First-principles data

[r2SCAN] a-InGaZnO₄ cooled at a rate of 3 × 10¹² K/s, Ga atom (bonded to 5 O; 3.53 Å from the defect) at an O vacancy holding one H (charge -1; as H on metal; the missing O was bonded to 1 Ga and 3 Zn; nearest metals Zn at 2.0 Å, Ga at 2.0 Å, In at 2.1 Å, Zn at 2.8 Å and Ga at 2.9 Å) (remark: such values missed their lab check; a learned potential made the glass; metals trap two of the electrons, and in HSE06 such forms are almost never as stable as charge +1): ⁷¹Ga quadrupolar coupling constant C_Q = -19.9 MHz, quadrupolar asymmetry = 0.33